Simulation summary

DFT-PBEsol run on HfTa₂NbN₄ [No. 187], under biaxial strain of +3.6% in the (0001) plane, other dimensions fixed finished: density of states within about 0.2 eV of the Fermi level = 0.265 states/eV per atom, energy relative to the unstrained cell = 64.86 meV/atom, mean in-plane stress, positive in tension = 25.15 GPa
r²SCAN+rVV10 run on FeNbTe₄ [No. 10], at 3 GPa finished: density of states within about 0.2 eV of the Fermi level = 0.600 states/eV per atom, spin polarisation near the Fermi level = 2.91 %, largest spin moment on one atom = 2.350 μB